First-principles data

[r2SCAN+rVV10] KPtGaSe₄ (#62): volume per atom = 27.3 Å³/atom
[r2SCAN+U] FeAl₅B₃As₈O₃₂(AsO₄) (#5): volume per atom = 12.6 Å³/atom